Computed values

| compound | space group | functional | remark | ΔH_mix relative to MoCrB8 (C2/m) and MoWB8 (C2/m) [meV atom⁻¹] |
|---|---|---|---|---|
| Mo2CrWB16 | P-1 | PW91 | doubtful: it includes the strain energy of another functional's geometry | 5.343 |